Calculations on CrHfAs₂ (P3̄m1, #164) with GGA-PBEsol yield a magnetic moment per atom of 0.00 μ_B/atom. With GGA-PBEsol, we obtain for BaCaAsBr (R-3m) a direction-averaged n(0) of 2.359 and an optical anisotropy Δn (ne − no) of -0.113. With MACE-MPA-0 (machine-learned potential), we obtain for PbLa2SnO6 (R3) an incompressibility of 101 GPa. Calculations on V₃Zn₆Al₂Ga (C2/m, #12) with r2SCAN+SOC yield a density of electronic states g(E) within roughly 0.4 eV on either side of the Fermi level of 0.332 states/eV per atom. With GGA-PBEsol, we obtain for Ba₃SrSn₂S₈ (C2, #5) an incompressibility of 32 GPa. Calculations on Hg₃S₂Se (Pmn2₁, #31) with GGA-PBEsol yield an incompressibility of 57 GPa. Calculations on ZrHfN2 (P-6m2) with DFT-LDA yield a lowest ω_opt(Γ) (< 0 if imaginary) of 163.4 cm-1. With r2SCAN meta-GGA, we obtain for Be₂ZnCdTe₄ (Pm, #6) (remark: doubtful) a mh* (harmonic average over directions) of 0.341 m_0. With GGA-PBEsol, we obtain for La₂Ge₂Se (R3̄m, #166) (at a pressure of 2 GPa) (remark: without LO-TO splitting) a top zone-centre optical mode of 212 cm-1. Calculations on Na₂CuSnCl₆ (R3, #146) with PET-MAD-S 1.6 (machine-learned potential) (remark: without LO-TO splitting) yield a top zone-centre optical mode of 235 cm-1. Calculations on PbC2N2S2 (P-1) with optB88-vdW yield a theoretical minimum vertical band gap of 2.957 eV. Calculations on BaRu₂BP (I4mm, #107) with vdW-DF yield a formation energy of -0.68 eV/atom. With PBEsol+DMFT, we obtain for Mg₃Ti₂Ru (P4/mmm, #123) a maximum long-time d-shell magnetic moment in the paramagnetic phase of 0.319 μB, a largest instantaneous d-shell magnetic moment of 1.687 μB and a quasiparticle mass renormalisation of 1.249. Calculations on VPtSSe₃ (Pm, #6) with PBEsol+DMFT yield a maximum long-time d-shell magnetic moment in the paramagnetic phase of 1.070 μB and a largest instantaneous d-shell magnetic moment of 1.973 μB. With GGA-PBEsol, we obtain for L12 TiAl₃ (Pm3̄m, #221) ((001) biaxial strain, ε = +1%) (remark: without LO-TO splitting) a top zone-centre optical mode of 348 cm-1. With evGW@r2SCAN, we obtain for Ca2TlInBr5Cl (P1) a theoretical minimum vertical band gap of 6.040 eV.